Computed values

crystal, space group, lab value, method, compression modulus [GPa]
Zn5S3F4, "C2221, No. 20", -, r2SCAN+rVV10, 92
ScMnAl, "Imma, No. 74", -, r2SCAN, 80
Na2MgCl4, "Fd-3m, No. 227", -, r2SCAN+rVV10, 30
Cu4Te2SeS, "I-42m, No. 121", -, r2SCAN+rVV10, 77
RbInO2, "Pbca, No. 61", -, r2SCAN, 46
PbO, "Ibam, No. 72", PbO (phase not stated): bulk modulus = 23.1 GPa, r2SCAN, 19
Ga2Mo3O12, "R-3, No. 148", -, r2SCAN+U, 24
ThCr2Si2-type SmNi2As2, -, -, r2SCAN, 123